Calculations on the (100) facet of BaAgBi (space group P4/nmm, tetragonal) (12.4 Å film) with hybrid DFT (HSE06) yield a computed energy band gap of 0.29 eV.